First-principles data

TaGdGe (space group P4/nmm) by DFT (r2SCAN) => volumetric mass density 10.62 g cm⁻³, E_hull (compound itself excluded from the hull) -33 meV/atom, energy of cohesion 5.97 eV per atom, DOS at the Fermi level 0.24 per eV per atom
CuLiSbO4 (space group P2/c) by DFT (r2SCAN) => volumetric mass density 5.36 g cm⁻³, E_hull (compound itself excluded from the hull) 91 meV/atom, energy of cohesion 4.22 eV per atom